First-principles data

Within PBEsol+D3(BJ), Cd3F2Br4 (I4/mmm) is found to have an E_form of -1.28 eV/atom.